Computed values

tetragonal CoAg (P4/mmm, No. 123) by DFT (PBEsol) (remark: doubtful: the cell and its end members may not have kept one structure) -> mixing energy relative to Ag and Co in the Fm-3m structure 466.9 meV per atom